Computed values

r2SCAN+rVV10 predicts that the band of the O-H stretch of OH bonded to Hf (the highest in wavenumber of 3 such; one mode per cell) at the reacting site before the step Hf-O-H* + SiMe3(NMe2) → Hf-O-SiMe3* + HNMe2 (earlier: HfCl4 binds at O-H and loses Cl as HCl, then H2O replaces the grafted group's Cl with OH, releasing HCl (three times)) on α-cristobalite SiO2(101) with 4.9 single silanols per nm² (1.6 nm² cell) (remark: not checked against measurements) has an infrared intensity (per cell, field normal to the surface) of 100 km/mol.
PBEsol predicts that the band of the Si-N stretch of N bonded to two C and Si (mixed with the N-C stretch of CH3 bonded to N; one mode per cell) at the reacting site after the step Hf(NEtMe)4 → Hf(NEtMe)3* + NEtMe* on Si(100)-p(2×2) (clean, buckled dimers) (1.2 nm² surface cell) (remark: not checked against measurements; the product may have lower forms; rough, from few k-points) has an infrared intensity (per cell, summed over both in-plane directions) of 15 km/mol.